Calculated properties

Formula & Symmetry & System & experiment & Functional & Remark & Result \\
\hline
NbW₂Ge₂Si₄ & Fmm2 & under uniaxial strain of -0.75% in the [010] direction & - & PET-OMat-S (machine-learned potential) & - & energy relative to the unstrained structure 0.926 meV/atom; uniaxial normal stress (compression negative) -2.802 GPa \\
manganese mononitride & I4/mmm & (100)-plane biaxial strain: +2% & - & PBEsol & - & mean atomic volume 8.7 Å^3/atom \\
Pb4SSe2Te & R3m & - & - & r2SCAN & doubtful: the result may have an error that comes from the set-up or the analysis & first-shell ⟨d⟩ at the Pb site 3.094 angstrom \\
hafnium(IV) sulfide & Fd-3m & - & HfS2 (C6): band gap = 1.96 eV (indirect) & HSEsol & - & calculated band-gap energy 1.22 eV \\
LuCuO₃ & Pbcm & - & - & MACE-MPA-0 (machine-learned potential) & - & mean atomic volume 11.9 Å^3/atom \\
Mg₂HgSSe₂ & Cmc2₁ & - & - & SevenNet-l3i5 (machine-learned potential) & - & mean atomic volume 26.9 Å^3/atom \\
CoCr2Se4 & C2/m & +3% biaxial strain in the (001) plane, other dimensions held & - & PBEsol+DMFT & - & calculated band-gap energy 0.00 eV \\
wurtzite-stannite copper zinc silicon selenide & - & (010)-plane biaxial strain: +1% & - & SevenNet-0 (machine-learned potential) & - & mean atomic volume 22.1 Å^3/atom \\
Ag3NbSe3Te & R3m & - & - & DD-RSH-CAM & - & calculated band-gap energy 2.50 eV \\
V₂CoGa & Immm & - & - & WC & - & average DOS within approximately ±0.2 eV of the Fermi level 0.929 states/eV per atom; mean magnitude of the group velocity on the Fermi surface 2.484 10⁵ m/s \\
Mo₃Co₃Pt₂ & Pmm2 & - & - & PBEsol & - & softest optical mode frequency at q = 0 (negative if unstable) 61.50 1/cm \\
BaCdAsF & P4/nmm & +0.75% uniaxial strain along [001] & - & PBEsol & doubtful & ε_s 19.4 \\